DFT results

Formula	Symmetry	Case	Theory	Remark	Result
Ba₂HfZrO₆	P4/mmm	lattice fixed to that of Pb₂HfZrO₆	r2SCAN	doubtful	direction-averaged hole mass mh (harmonic mean) 1.269 mₑ
Hf₃TiO₈	P4/mmm	-	PBE	-	computed VBM–CBM gap 1.42 eV
Ba₂FeTaO₆ (barium iron tantalate)	P4/mmm	-	WC	not the ground state	N(E) within ~0.2 eV of EF 0.239 states/eV per atom; spin polarization near EF -55.29 %; maximum atom-resolved spin moment 3.463 Bohr magnetons
SnSi₃	P4̄m2	-3% (001) biaxial strain	r2SCAN	-	volume per atom 22.5 Å³ per atom